[r²SCAN] Ba2BrCINP (space group Cm), 1/1 superlattice: mean nearest-neighbour (NN) distance of bromine for a coordination number of 4 = 3.312 Å, mean nearest-neighbour (NN) distance of iodine for a coordination number of 4 = 3.557 Å
[r²SCAN] BaSi2 (space group P6/mmm): average DOS within approximately ±0.4 eV of the Fermi level = 0.515 states/eV per atom, VRH shear modulus G = 28.03 GPa, VRH Young's modulus = 71.92 GPa, second-order elastic constant C11 = 79.73 GPa, second-order elastic constant C12 = 51.85 GPa, second-order elastic constant C13 = 31.36 GPa
[PET-OMat-S (machine-learned potential)] TaNi3AlGa (space group Pmmm), 1 + 1 superlattice: formation energy = -0.41 eV per atom
[HSE] AlB4Mg (space group P6/mmm), 2/2 superlattice: cell volume per atom = 8.9 Å³ per atom